{"formula": "tetragonal Sn3Si7", "sg": "I-4m2", "case": "at 1 GPa", "xc": "DFT-HSE06", "average volume per atom [Å^3/atom]": 23.6}
{"formula": "orthorhombic ScIn2AlN4", "sg": "Cmmm", "xc": "DFT (LDA)", "average volume per atom [Å^3/atom]": 10.9}
{"formula": "rhombohedral MgVI4", "sg": "R-3m", "case": "[11-20] axis strained uniaxially by +2.4%", "xc": "r²SCAN+D3(BJ)", "average volume per atom [Å^3/atom]": 33.8}
{"formula": "Na2SrSnCl6", "sg": "R3", "xc": "PET-OMAD-S (machine-learned potential)", "average volume per atom [Å^3/atom]": 27.8}
{"formula": "rhombohedral MgCd4SSe4", "sg": "R3m", "xc": "PBEsol0", "average volume per atom [Å^3/atom]": 26.8}
{"formula": "hexagonal Nb2AgC", "sg": "P6_3/mmc", "xc": "DFT-PBEsol", "average volume per atom [Å^3/atom]": 14.8}
{"formula": "Mg2SSe", "sg": "P-4m2", "xc": "PET-MAD-S 1.6 (machine-learned potential)", "average volume per atom [Å^3/atom]": 24.5}
{"formula": "CuSi", "sg": "Immm", "case": "at 5 GPa", "xc": "r²SCAN+rVV10", "average volume per atom [Å^3/atom]": 13.2}